Calculated properties

Q: What does DFT-PBEsol give for Cu1 Sn1 Zr1 [P6₃mc]?
A: The average DOS within approximately ±0.2 eV of the Fermi level is 0.445 states/eV per atom, the Hill shear modulus is 69.17 GPa, the VRH-averaged elastic modulus E is 173.8 GPa, the C11 is 220.7 GPa, the C12 is 86.24 GPa and the C13 is 76.56 GPa.

Task: estimate the DFT-r2SCAN result for Al3 Nb2 Ru1 [P6₃/mmc].
Answer: C44 114.3 GPa, νH 0.265, longitudinal acoustic velocity (polycrystalline average) 6.881 km s⁻¹, vt (polycrystal) 3.893 km s⁻¹ and θD from elastic constants 517.5 K